Calculations on YScPdPt in Amm2 with r²SCAN yield an Y 4d partial density of states at the Fermi level per eV per Y atom of 0.68, a Sc 3d partial density of states at the Fermi level per eV per Sc atom of 0.88, a Pd 4d partial density of states at the Fermi level per eV per Pd atom of 0.097 and a Pt 5d partial density of states at the Fermi level per eV per Pt atom of 0.12.